gillespite-type CrCaSi4O10 (300 K) was studied in r²SCAN+U, where its intragranular κ_lat along the a axis (grain size 100 nm) equals 2.6 W/m-K and its grain-interior phonon thermal conductivity parallel to b at 100 nm grain size equals 2.6 W/m-K.
Within r²SCAN+U, iron(II) dihydrogen diphosphate in C2/c (300 K) is found to have an intragranular κ_lat along the a axis (grain size 100 nm) of 3.2 W/m-K, a grain-interior phonon thermal conductivity parallel to b at 100 nm grain size of 3.0 W/m-K and an intragranular κ_lat along the c axis (grain size 100 nm) of 2.7 W/m-K.
Within DFT (r2SCAN), barium selenate in I4_1/a (300 K) is found to have an intragranular κ_lat along the a axis (grain size 100 nm) of 1.5 W/m-K, a grain-interior phonon thermal conductivity parallel to b at 100 nm grain size of 1.5 W/m-K and an intragranular κ_lat along the c axis (grain size 100 nm) of 1.2 W/m-K.
vanadium pentoxide in Cc (300 K) was studied in DFT (r2SCAN), where its intragranular κ_lat along the a axis (grain size 100 nm) equals 2.9 W/m-K, its grain-interior phonon thermal conductivity parallel to b at 100 nm grain size equals 1.6 W/m-K and its intragranular κ_lat along the c axis (grain size 100 nm) equals 2.5 W/m-K.
indium phosphite in P6_3/m (300 K) was studied in DFT (r2SCAN), where its intragranular κ_lat along the a axis (grain size 100 nm) equals 0.78 W/m-K, its grain-interior phonon thermal conductivity parallel to b at 100 nm grain size equals 0.78 W/m-K and its intragranular κ_lat along the c axis (grain size 100 nm) equals 3.4 W/m-K.
LuO2H2Cl in P2_1/m (300 K) was studied in r²SCAN+rVV10, where its intragranular κ_lat along the c axis (grain size 100 nm) equals 1.7 W/m-K.
Within DFT (r2SCAN), RbInSe2O8 in R-3 (300 K) is found to have an intragranular κ_lat along the a axis (grain size 100 nm) of 1.4 W/m-K and a grain-interior phonon thermal conductivity parallel to b at 100 nm grain size of 1.4 W/m-K.
Ta3LaO9 in Pnma (300 K) was studied in DFT (r2SCAN), where its intragranular κ_lat along the a axis (grain size 100 nm) equals 1.9 W/m-K, its grain-interior phonon thermal conductivity parallel to b at 100 nm grain size equals 4.5 W/m-K and its intragranular κ_lat along the c axis (grain size 100 nm) equals 1.6 W/m-K.
Within DFT (r2SCAN), euclase (BeAlSiO5H) (300 K) is found to have an intragranular κ_lat along the a axis (grain size 100 nm) of 14 W/m-K, a grain-interior phonon thermal conductivity parallel to b at 100 nm grain size of 8.4 W/m-K and an intragranular κ_lat along the c axis (grain size 100 nm) of 14 W/m-K.
Within DFT (r2SCAN), Ba3IrC3N3 in P6_3/m (300 K) is found to have an intragranular κ_lat along the c axis (grain size 100 nm) of 2.3 W/m-K.
U2(C2O4)F6·2H2O in C2/c (300 K) was studied in r²SCAN+U, where its grain-interior phonon thermal conductivity parallel to b at 100 nm grain size equals 1.2 W/m-K.
strontium sulfate in P2_1/c (300 K) was studied in DFT (r2SCAN), where its intragranular κ_lat along the a axis (grain size 100 nm) equals 2.1 W/m-K, its grain-interior phonon thermal conductivity parallel to b at 100 nm grain size equals 1.6 W/m-K and its intragranular κ_lat along the c axis (grain size 100 nm) equals 1.9 W/m-K.
MgSO4·H2O in C2/c (at 300 K) was studied in DFT (r2SCAN), where its intragranular κ_lat along the a axis (grain size 100 nm) equals 5.2 W/m-K, its grain-interior phonon thermal conductivity parallel to b at 100 nm grain size equals 4.6 W/m-K and its intragranular κ_lat along the c axis (grain size 100 nm) equals 4.0 W/m-K.
Within r²SCAN+rVV10, Ba2CN2Cl2 in C2/m (300 K) is found to have an intragranular κ_lat along the a axis (grain size 100 nm) of 2.7 W/m-K and a grain-interior phonon thermal conductivity parallel to b at 100 nm grain size of 2.7 W/m-K.
lutetium niobate in C2/m (300 K) was studied in DFT (r2SCAN), where its intragranular κ_lat along the a axis (grain size 100 nm) equals 2.2 W/m-K, its grain-interior phonon thermal conductivity parallel to b at 100 nm grain size equals 7.7 W/m-K and its intragranular κ_lat along the c axis (grain size 100 nm) equals 2.2 W/m-K.
Be2(BO3)F in R-3c (at 600 K) was studied in DFT (r2SCAN), where its intragranular κ_lat along the a axis (grain size 100 nm) equals 7.2 W/m-K, its grain-interior phonon thermal conductivity parallel to b at 100 nm grain size equals 7.2 W/m-K and its intragranular κ_lat along the c axis (grain size 100 nm) equals 5.5 W/m-K.